First-principles data

Compound & Case & Theory & Remark & per-cell infrared absorption intensity for light polarized normal to the surface [km/mol] \\
\hline
a-SiO2 surface at a coverage of 4.1 OH/nm² & band of the Si-O stretch of OH bonded to Si (mixed with the antisymmetric Si-O stretch of OH bonded to Si; bend of OH bonded to Si; the higher in wavenumber of 2 such; one mode per cell), supercell cross-section 1.5 nm² & rev-vdW-DF2 & not checked against measurements; one small patch, and a learned potential made the glass & 0.2 \\